Calculated properties

Zr$_{3}$Ga$_{2}$(100) surface [P4/mbm], 3.6 Å film / DFT (PBEsol) / mean nearest-neighbour (NN) spacing: 2.779 angstrom / separation of the film's two opposite outermost atomic planes: 2.175 angstrom / shortest interatomic distance: 2.673 angstrom
CoCu [P-6m2], (11-20) surface, 3.7 Å film / DFT (PBE) / mean nearest-neighbour (NN) spacing: 2.357 angstrom / separation of the film's two opposite outermost atomic planes: 2.483 angstrom / shortest interatomic distance: 2.163 angstrom